First-principles data

[r²SCAN+rVV10] pristine TiN(100), surface Ti atom (bonded to 5 N, and to Cl of the adsorbate; level with the adsorbate-free surface's top heavy atom; one of 3 alike) beside intact adsorbed GaCl3, surface concentration Γ = 0.86 nm⁻² (remark: partly dissociated, with a bond stretched by over 18%; at best metastable, as a reacted form is lower): distance from Ti to its nearest bonded N neighbour = 2.08 Å, d_max(Ti–N) = 2.19 Å, interatomic distance of the Ti-Cl bond (substrate to adsorbate) = 2.45 Å